| Crystal | System | Theory | Result |
|---|---|---|---|
| gaseous In(OH) | name: hydroxoindium | ωB97M-V//ωB97X-D3(BJ) | In 5s character of the vertically ionized orbital 44 %; O 2p character of the vertically ionized orbital 41 %; In 5p character of the vertically ionized orbital 10 %; r_rms (ionized orbital, vertical ionization) 1.8 Å |
| gaseous InEtCl | name: chloro(ethyl)indium | ωB97M-V//ωB97X-D3(BJ) | In 5s character of the vertically ionized orbital 29 %; In 5p character of the vertically ionized orbital 26 %; C 2p character of the vertically ionized orbital 23 %; Cl 3p character of the vertically ionized orbital 10 %; fraction of the vertically ionized orbital outside the occupied free-atom shells 6 %; r_rms (ionized orbital, vertical ionization) 2.1 Å |